First-principles data

r²SCAN run on Fe3Al4 (I4/mmm), (100) surface, 7.4 Å film (remark: doubtful: it includes the strain energy of another functional's geometry) finished: surface formation energy = 2.15 J m-2
r²SCAN+D3(BJ) run on Cu8Sn(001) surface (#139), thickness t = 3.7 Å finished: surface formation energy = 1.83 J m-2
LDA run on BiSO (I4/mmm), (100) surface, 3.9 Å film (remark: doubtful: it includes the strain energy of another functional's geometry) finished: surface formation energy = 0.51 J m-2
MACE-MPA-0 (machine-learned potential) run on InO4Ta(100) surface (#65), thickness t = 13.5 Å finished: surface formation energy = 1.66 J m-2
r²SCAN+SOC run on Ir3MoTi4(100) surface (#139), thickness t = 6.6 Å (remark: doubtful: it includes the strain energy of another functional's geometry) finished: surface formation energy = 2.48 J m-2
HSE run on InNbTa(100) surface (#107), thickness t = 5.2 Å (remark: doubtful: it includes the strain energy of another functional's geometry) finished: surface formation energy = 2.28 J m-2
HSE run on Pd3Sn(100) surface (#139), thickness t = 8.1 Å (remark: doubtful: it includes the strain energy of another functional's geometry) finished: surface formation energy = 1.33 J m-2
EAM (force field) run on AlCu2(10-10) surface (#164), thickness t = 10.7 Å finished: surface formation energy = 1.39 J m-2
N12 run on Ge2MoSi2W(010) surface (#38), thickness t = 9.2 Å (remark: doubtful: it includes the strain energy of another functional's geometry) finished: surface formation energy = 2.31 J m-2
HSE run on CrGeTa(10-10) surface (#189), thickness t = 11.6 Å (remark: doubtful: it includes the strain energy of another functional's geometry) finished: surface formation energy = 1.68 J m-2
GGA-PBEsol run on BPt2(10-11) surface (#194), thickness t = 7.3 Å finished: surface formation energy = 1.47 J m-2
r²SCAN run on NbO5V(010) surface (#11), thickness t = 5.5 Å finished: surface formation energy = 0.57 J m-2
PET-OMat-S (machine-learned potential) run on MgZn4Se5 (I-4), (100) surface, 4.5 Å film finished: surface formation energy = 0.47 J m-2
HISS run on Ti4CO5 (C2/m), (100) surface, 12.2 Å film (remark: doubtful: it includes the strain energy of another functional's geometry) finished: surface formation energy = 0.75 J m-2
SevenNet-l3i5 (machine-learned potential) run on Eu(10-10) surface (#194), thickness t = 9.9 Å finished: surface formation energy = 0.23 J m-2
HSE run on CuGeP2 (I-42d), (110) surface, 3.7 Å film (remark: doubtful: it includes the strain energy of another functional's geometry) finished: surface formation energy = 0.74 J m-2
EAM (force field) run on Ag2Al(100) surface (#129), thickness t = 5.7 Å finished: surface formation energy = 0.97 J m-2
HISS run on Al3GaInSb5(11-20) surface (#160), thickness t = 6.6 Å (remark: doubtful: it includes the strain energy of another functional's geometry) finished: surface formation energy = 0.65 J m-2
r²SCAN run on Fe2LaSi(11-20) surface (#160), thickness t = 3.9 Å (remark: doubtful: it includes the strain energy of another functional's geometry) finished: surface formation energy = 1.54 J m-2
HISS run on Hf4PdRh(100) surface (#65), thickness t = 9.2 Å (remark: doubtful: it includes the strain energy of another functional's geometry) finished: surface formation energy = 1.94 J m-2
r²SCAN run on Mg2SeTe(11-20) surface (#166), thickness t = 10.0 Å finished: surface formation energy = 0.65 J m-2
PET-OMat-S (machine-learned potential) run on BaPdIn (C2/m), (010) surface, 7.1 Å film finished: surface formation energy = 0.62 J m-2
vdW-DF-cx run on Co2IrRh(100) surface (#119), thickness t = 5.4 Å (remark: doubtful: it includes the strain energy of another functional's geometry) finished: surface formation energy = 3.42 J m-2
GGA-PBEsol run on CaMgYZn(110) surface (#216), thickness t = 5.2 Å finished: surface formation energy = 0.71 J m-2
r²SCAN+rVV10 run on Al4Ni3Rh(110) surface (#123), thickness t = 4.1 Å finished: surface formation energy = 2.10 J m-2
HISS run on Ra2YMoO6 (Fm-3m), (110) surface, 11.9 Å film (remark: doubtful: it includes the strain energy of another functional's geometry) finished: surface formation energy = 1.09 J m-2
r²SCAN+SOC run on IrV11(001) surface (#71), thickness t = 18.7 Å (remark: doubtful: it includes the strain energy of another functional's geometry) finished: surface formation energy = 2.94 J m-2
EAM (force field) run on Fe2Pt2Ni3 (C2/m), (100) surface, 4.1 Å film finished: surface formation energy = 2.53 J m-2
HSE run on Au5Zn2Ga2 (C2/m), (100) surface, 13.8 Å film (remark: doubtful: it includes the strain energy of another functional's geometry) finished: surface formation energy = 0.73 J m-2
PET-OMAD-S (machine-learned potential) run on AlAsInSb(110) surface (#31), thickness t = 7.5 Å finished: surface formation energy = 0.49 J m-2
rMS-RPBEl run on BaSrCdPBi (Cmc21), (110) surface, 13.3 Å film (remark: doubtful: it includes the strain energy of another functional's geometry) finished: surface formation energy = 0.57 J m-2
r²SCAN run on BaIn2Te4(101) surface (#125), thickness t = 13.6 Å finished: surface formation energy = 0.42 J m-2